Computed values

compound & symmetry & system & functional & result \\
\hline
Li$_{4}$MgZr$_{15}$N$_{20}$ & Pm & - & r2SCAN & contrast of the reflectance between polarisations at 633 nm 12 points; mean ε2 of the transitions between bands from 800 to 2500 nm 8.9; mean absorption of a small sphere in water from 700 to 1350 nm 23.5 μm² per μm³; mean absorption of a small sphere in water from 400 to 700 nm 11.8 μm² per μm³ \\
CaIrO$_{3}$ & Pnma & - & r2SCAN & contrast of the reflectance between polarisations at 633 nm 1 points; mean ε2 of the transitions between bands from 800 to 2500 nm 6.9; mean absorption of a small sphere in water from 700 to 1350 nm 11.9 μm² per μm³; mean absorption of a small sphere in water from 400 to 700 nm 10.5 μm² per μm³ \\
Ba$_{2}$CuTe$_{4}$ & P$\bar{4}$m2 & wavelength: 633, thickness: 10 & r2SCAN & contrast of the reflectance between polarisations at 633 nm 38 points; redness a* less yellowness b* 21 \\
K$_{2}$Cu$_{3}$Se$_{3}$ & C2/m & - & r2SCAN+rVV10 & contrast of the reflectance between polarisations at 633 nm 9 points \\
Na$_{2}$Al$_{2}$GeSb & P4mm & - & r2SCAN & contrast of the reflectance between polarisations at 633 nm 7 points \\
Li$_{4}$CuZnSi$_{2}$ & P$\bar{4}$m2 & - & r2SCAN & contrast of the reflectance between polarisations at 633 nm 0 points; mean ε2 of the transitions between bands from 800 to 2500 nm 9.7; mean absorption of a small sphere in water from 700 to 1350 nm 22.5 μm² per μm³; mean absorption of a small sphere in water from 400 to 700 nm 4.5 μm² per μm³ \\
Ac$_{2}$OTe$_{4}$ & Amm2 & - & r2SCAN & contrast of the reflectance between polarisations at 633 nm 64 points \\
Sc3Se4 & Cmmm & - & r2SCAN & contrast of the reflectance between polarisations at 633 nm 9 points; mean ε2 of the transitions between bands from 800 to 2500 nm 0.6; mean absorption of a small sphere in water from 700 to 1350 nm 12.7 μm² per μm³; mean absorption of a small sphere in water from 400 to 700 nm 6.4 μm² per μm³ \\
In$_{4}$S$_{5}$ & C2/m & - & r2SCAN+rVV10 & contrast of the reflectance between polarisations at 633 nm 13 points; redness a* less yellowness b* 25 \\
NaSr$_{3}$Ta$_{4}$O$_{12}$ & Im$\bar{3}$ & - & r2SCAN & contrast of the reflectance between polarisations at 633 nm 0 points; mean ε2 of the transitions between bands from 800 to 2500 nm 0.4; mean absorption of a small sphere in water from 700 to 1350 nm 56.3 μm² per μm³; mean absorption of a small sphere in water from 400 to 700 nm 9.3 μm² per μm³ \\
Ta$_{4}$N$_{5}$ & I4/m & - & r2SCAN+rVV10 & contrast of the reflectance between polarisations at 633 nm 15 points \\
LiMg$_{4}$Pd$_{4}$GeSb$_{3}$ & R3m & - & r2SCAN+rVV10 & contrast of the reflectance between polarisations at 633 nm 6 points; redness a* less yellowness b* 67 \\
Li$_{7}$Mg$_{6}$Pd$_{6}$AgSn$_{7}$ & R3 & wavelength: 633, thickness: 10 & r2SCAN+rVV10 & contrast of the reflectance between polarisations at 633 nm 2 points; redness a* less yellowness b* 67 \\
MgPdSn & F$\bar{4}$3m & - & r2SCAN & contrast of the reflectance between polarisations at 633 nm 0 points \\
Li$_{3}$Y$_{13}$O$_{10}$N$_{6}$ & P4/mmm & - & r2SCAN & contrast of the reflectance between polarisations at 633 nm 21 points; mean ε2 of the transitions between bands from 800 to 2500 nm 7.1; mean absorption of a small sphere in water from 700 to 1350 nm 43.9 μm² per μm³; mean absorption of a small sphere in water from 400 to 700 nm 10.6 μm² per μm³ \\
Be12SiB6 & P3m1 & - & r2SCAN & contrast of the reflectance between polarisations at 633 nm 28 points; redness a* less yellowness b* 20 \\